With learned potential, on a structure that it relaxed and DFT didn't, we obtain for the (0001) PtTe surface (R-3m) (slab: large) an E_ads of OH (MLIP energy and geometry, no DFT relaxation) of 1.00 eV, an E_ads of OOH (MLIP energy and geometry, no DFT relaxation) of 4.54 eV and an E_ads(OH) − E_ads(OOH) (MLIP energies, MLIP-relaxed geometry, no DFT relaxation) of -3.548 eV.

With HSE, we obtain for a neutral O vacancy in perovskite YTiO3 (Pnma) (O-rich) a formation energy of 6.31 eV.